Simulation summary

monoclinic Sn<sub>2</sub>SrTe<sub>3</sub> (010) (space group C2/m, no. 12) (13.7 Å thick layer) was studied in PBEsol, where its surface energy γ equals 0.47 J/m^2.